First-principles data

trigonal BaZrSb<sub>2</sub>O<sub>8</sub> (P-3m1); DFT (PBEsol); C<sub>33</sub>: 87.50 GPa; C<sub>44</sub>: 18.14 GPa; isotropic Poisson ratio (VRH): 0.331; longitudinal sound velocity v<sub>l</sub> (polycrystalline): 4.384 km s⁻¹; isotropic aggregate V<sub>S</sub>: 2.204 km s⁻¹; Debye temperature (elastic): 281.8 K
rhombohedral B<sub>2</sub>PBi (R3m); DFT (PBEsol); C<sub>33</sub>: 271.4 GPa; C<sub>44</sub>: 72.75 GPa; isotropic Poisson ratio (VRH): 0.203; longitudinal sound velocity v<sub>l</sub> (polycrystalline): 5.703 km s⁻¹; isotropic aggregate V<sub>S</sub>: 3.483 km s⁻¹; Debye temperature (elastic): 457.9 K
hexagonal Ba<sub>2</sub>CuZnSn<sub>2</sub> (P-6m2); DFT (PBEsol); C<sub>33</sub>: 57.77 GPa; C<sub>44</sub>: 24.01 GPa; direction-averaged Drude plasma frequency: 3.021 eV; in-plane Drude plasma frequency: 3.687 eV; direction-averaged ρλ: 34.26 10⁻¹⁶ Ω m²; ρ<sub>0λ</sub> within the basal plane: 23.08 10⁻¹⁶ Ω m²
rhombohedral W<sub>3</sub>Fe (R-3m); DFT (PBEsol); C<sub>33</sub>: 485.4 GPa; C<sub>44</sub>: 106.1 GPa; highest spin magnetic moment among all atomic sites: 1.898 μB; isotropic Poisson ratio (VRH): 0.317; longitudinal sound velocity v<sub>l</sub> (polycrystalline): 5.077 km s⁻¹; isotropic aggregate V<sub>S</sub>: 2.626 km s⁻¹
HfZrRu2As2 (P-4m2); DFT (PBEsol); C<sub>33</sub>: 226.7 GPa; C<sub>44</sub>: 53.69 GPa; isotropic Poisson ratio (VRH): 0.359; longitudinal sound velocity v<sub>l</sub> (polycrystalline): 4.965 km s⁻¹; isotropic aggregate V<sub>S</sub>: 2.327 km s⁻¹; Debye temperature (elastic): 296.0 K
trigonal BaTiP<sub>2</sub>O<sub>8</sub> (P-3m1); DFT (PBEsol); C<sub>33</sub>: 84.17 GPa; C<sub>44</sub>: 40.90 GPa; isotropic Poisson ratio (VRH): 0.274; longitudinal sound velocity v<sub>l</sub> (polycrystalline): 5.979 km s⁻¹; isotropic aggregate V<sub>S</sub>: 3.338 km s⁻¹; Debye temperature (elastic): 459.4 K
tetragonal PtPdSi (P4/nmm); DFT (PBEsol); C<sub>33</sub>: 397.0 GPa; C<sub>44</sub>: 33.40 GPa; direction-averaged Drude plasma frequency: 3.395 eV; in-plane Drude plasma frequency: 3.568 eV; intraband plasma energy for polarisation parallel to the c axis: 3.020 eV; direction-averaged ρλ: 33.62 10⁻¹⁶ Ω m²
trigonal BaCdO<sub>2</sub> (P3<sub>1</sub>21); DFT (PBEsol); C<sub>33</sub>: 96.52 GPa; C<sub>44</sub>: 17.04 GPa; isotropic Poisson ratio (VRH): 0.393; longitudinal sound velocity v<sub>l</sub> (polycrystalline): 4.030 km s⁻¹; isotropic aggregate V<sub>S</sub>: 1.692 km s⁻¹; Debye temperature (elastic): 212.8 K